First-principles data

Crystal; Symmetry; Case; Functional; Remark; Formation energy [eV]
MgIrRhAl; F4̄3m, no. 216; neutral antisite Ir on the Rh sublattice (Ir_Rh), vs. pure elements, 32 atoms/cell; r2SCAN-L; doubtful: it includes the strain energy of another functional's geometry; 0.22